Simulation summary

InP, In-site vacancy neighboring a N substitutional on P, lowest formation energy configuration for each q
functional: DD-r2SCAN
relaxation volume in charge state -2 with the Fermi level at the valence band maximum: -28.6 Å³
trace of the relaxation volume tensor for q = -2, E_F at the CBM: -56.6 Å³
lowest (most negative or least positive) strain derivative of the formation energy among defect orientations, (001) biaxial tension, charge state -2, Fermi level at the valence band maximum: 99 meV/%
maximum dE_f/dε over defect orientations for biaxial tensile strain in the (001) plane, q = -2, E_F at the VBM: 123 meV/%
strain derivative of the defect formation energy for uniaxial stress along [110] (tensile strain positive), charge state -2, E_F at the VBM, minimum over defect orientations: 29 meV/%
maximum strain derivative of the defect formation energy over orientations, uniaxial tension along [110], charge state -2, Fermi level at the VBM: 93 meV/%

monoclinic InGaZnO4 in P2/m, no. 10, Ga-site vacancy neighboring an Al substitutional on Ga, Ga and Zn ordered in rows, charge -2, spin 1/2, about Cs symmetry, nucleus: Al with 5 O at 1.81 to 1.91 Å, part of the defect, 1.83 Å from the atom with the most spin
functional: DD-PBE0 on HSE06 geometries
remark: the isotropic part lacks core polarization
²⁷Al Fermi contact coupling A_iso: -28.0 MHz
²⁷Al anisotropic hyperfine constant b (A∥ = a + 2b): 0.92 MHz

bare W(110) surface, isopropoxodimethylaluminium adsorbed on a full inhibitor layer of acetic acid (bound by AcOH → C2H3O2* + ½ H2; 7.4 per nm²), slab cell with a surface area of 1.48 nm²
functional: optB88-vdW//r2SCAN+rVV10
remark: not checked against measurements
molecular E_ads, negative for exothermic adsorption: -1.50 eV

SiOC(CH3)(CHC(CH3)(O)) adsorbate on Mo(111)
functional: optB88-vdW//rev-vdW-DF2
remark: the same calculation in rev-vdW-DF2 missed its lab check
E_f (vs. CH4(g), H2O(g), SiH4(g), H2(g)): 1.16 eV

amorphous Al2O3 with an amorphous HfO2 overlayer, Hf atom (bonded to 5 O at 2.03 to 2.31 Å; 2.1 Å from the defect's centre; 2.8 Å into the amorphous HfO2 from the interface) at an O vacancy (charge -1; spin moment 1 μB; 1.7 Å into the amorphous HfO2 from the interface) in a stack
functional: PBEsol ΔSCF on HSE06 geometries
remark: atoms' shifts narrowly missed their lab check; one small model of the interface; includes a wider rearrangement of the stack; the frozen core made Hf's shifts 21% too large in test molecules
contribution of initial-state effects to the hafnium 4f XPS shift compared with the same atom without the defect: -0.65 eV
core-hole screening contribution to the Hf 4f shift with respect to the same atom in the absence of the defect: -0.65 eV

β-Si3N4 in P6_3/m, no. 176, Au substitutional on Si, lowest formation energy configuration for each q
functional: HSE
remark: the spin is unsure; the supercell may bias an open shell's anisotropy; not checked against measurements
Fermi level above E_V at which the stable charge state changes between -1 and -2, for a hydrostatic volume change of -1.5%: 2.506 eV
Fermi level above E_V at which the stable charge state changes between -1 and -2, for a hydrostatic volume change of +1.5%: 2.312 eV
defect level E(-1/-2) − E_v, (001) biaxial strain of -2%: 2.579 eV
defect level E(-1/-2) − E_v, (001) biaxial strain of +2%: 2.259 eV
ε(-1/-2) − E_VBM for the lowest-energy orientation under [100] uniaxial stress at -1% strain: 2.408 eV
ε(-1/-2) − E_VBM for the lowest-energy orientation under [100] uniaxial stress at +1% strain: 2.390 eV

monoclinic HfO2(-111) hydroxylated to 2.3 bridged and 2.3 terminal OH groups/nm², C atom (in CH3O; bonded to 3 H and O) of reacted SiMe3(OMe) (split into C3H9Si (on O) and CH3O (on Hf)), coverage 0.76 × 10¹⁴ cm⁻²
functional: PBEsol ΔSCF on r2SCAN+rVV10 geometries
remark: its lab check passed, but had no case like this; other products may be lower
C 1s core-level binding energy (CLBE, from the surface's pre-adsorption vacuum level, aligned to one measured peak): 291.10 eV

H3PO4-assisted aqueous reaction Si(NHSiH3)(OSiH3)(OH)-NHSiH3 + H2O (Si–N cleavage, Si oxynitride cluster model), 3 extra explicit H2O, [etchant] = 1 M, associative pathway
functional: r2SCAN-D4/SMD//B3LYP-D4
remark: this method missed its lab check; in ωB97M-V/SMD it lies below a neighboring minimum, so is no barrier from that side
ΔG of TS2 vs. separated reactants (H transfer, 25 °C): 23.4 kJ/mol

methylated amorphous SiO2 (a model of SiOCH), with 2.8 Si-CH3 and 1.4 OH per nm², (ethylcyclopentadienyl)(pyrrolyl)ruthenium adsorbed on a full inhibitor layer of acetic acid (bound by AcOH + OH* → C2H3O2* + H2O; 0.7 per nm²), 1.45 nm² cell
functional: r2SCAN+rVV10
remark: one patch of a glass that a learned potential made; the slab may have a lower form
nearest-neighbor distance from the molecule's H to surface Si: 3.02 Å
precursor Ru height relative to the top of the undisturbed layer (highest heavy atom): 0.9 Å
total Bader charge of the adsorbed molecule: 0.01 e

Ga2O3 (amorphous), O atom (bonded to 3 Ga; 2.79 Å from the defect) at interstitial H (charge -1; as H on metal; nearest metals Ga at 1.6 Å, Ga at 2.0 Å, Ga at 2.7 Å, Ga at 2.8 Å and Ga at 3.2 Å)
functional: LAK on r2SCAN geometries
remark: such values missed their lab check; a learned potential made the glass; usually not the lowest form at this charge
¹⁷O QCC (C_Q): 6.67 MHz

the gas-phase dissociative ionization e⁻ + La(NH2)2 → La(NH2)⁺ + NH2 + 2 e⁻
functional: CCSD(T)//ωB97X-D3(BJ)
remark: not checked against measurements
reaction threshold energy from thermochemistry at 0 K: 9.19 eV

In2O3 (amorphous), O atom (neighbours In at 2.05 Å (which has 4 O), In at 2.12 Å (6 O), In at 2.20 Å (5 O); 2.12 Å from the defect) at an O vacancy (charge +2; the missing O was bonded to 4 In; nearest metals In at 2.2 Å, In at 2.5 Å, In at 2.9 Å, In at 3.0 Å and In at 3.6 Å), 1 eV broadening applied, energy calibrant: measured ZnO peak
functional: LAK with a full core hole on r2SCAN geometries
remark: such values missed their lab check; a learned potential made the glass
X-ray absorption onset E_onset at the O K edge (0.25 Mb criterion): 531.10 eV
absorption-weighted mean photon energy ⟨E⟩ at the O K edge from 528 to 548 eV: 538.17 eV
O K-edge XAS peak position (1st of 3 peaks): 532.7 eV
energy of the 2nd of 3 peaks in the O K-edge XANES: 537.9 eV
O K-edge absorption peak energy (3rd of 3 peaks): 546.5 eV